## rhombohedral In5 N1 P2 Sb2 (space group R3m), (11-20) face, 8.4-Å-thick slab
HSEsol results
remark: doubtful: this k-mesh is coarse for a metal
ionization potential: 5.26 eV

## Cd1 Pb4 Te5, film, in (100) orientation,, around 8 Å thick, {322} surface in the parent cubic setting
vdW-DF3-opt1 results
calculated direct gap Eg,dir: 0.529 eV

## CaCoF4 (space group I41/a)
HSE06 results
maximum atom-resolved spin moment: 2.688 μ_B

## rhombohedral Ga1 In3 P2 Sb2 (space group R3m), point defect Si_Ga, 1 of 4 replaced
HSE06 results
mean density of states in a window of roughly ±0.4 eV centred on EF: 0.130 states/eV per atom